{"compound": "alpha-gallium(III) oxide", "space_group": "R-3c", "system": "substitutional In impurity at the Ga site (In_Ga)", "method": "DFT-HSE06", "remark": "this charge state isn't settled", "nearest-neighbour distance dNN of In (neighbour: O), charge +2 [angstrom]": 1.97, "displacement of In from the lattice site in charge state +2 [angstrom]": 0.28, "nearest-neighbour distance dNN of In (neighbour: O), charge +1 [angstrom]": 2.05, "displacement of In from the lattice site in charge state +1 [angstrom]": 0.09, "nearest-neighbour distance dNN of In (neighbour: O), charge 0 [angstrom]": 2.05, "displacement of In from the lattice site in charge state 0 [angstrom]": 0.08}
{"compound": "tetragonal PbTiO3", "space_group": "P4mm", "system": "In on Ti's site", "method": "DD-RSH-CAM", "remark": "this charge state isn't settled", "nearest-neighbour distance dNN of In (neighbour: O), charge +1 [angstrom]": 2.06, "displacement of In from the lattice site in charge state +1 [angstrom]": 0.11, "nearest-neighbour distance dNN of In (neighbour: O), charge 0 [angstrom]": 2.08, "displacement of In from the lattice site in charge state 0 [angstrom]": 0.04, "nearest-neighbour distance dNN of In (neighbour: O), charge -1 [angstrom]": 2.03, "displacement of In from the lattice site in charge state -1 [angstrom]": 0.08}
{"compound": "baddeleyite (zirconium dioxide)", "system": "substitutional In impurity at the Zr site (In_Zr)", "method": "DD-RSH-CAM", "remark": "this charge state isn't settled", "nearest-neighbour distance dNN of In (neighbour: O), charge +3 [angstrom]": 2.11, "displacement of In from the lattice site in charge state +3 [angstrom]": 0.34, "nearest-neighbour distance dNN of In (neighbour: O), charge +2 [angstrom]": 2.09, "displacement of In from the lattice site in charge state +2 [angstrom]": 0.42, "nearest-neighbour distance dNN of In (neighbour: O), charge +1 [angstrom]": 2.09, "displacement of In from the lattice site in charge state +1 [angstrom]": 0.24}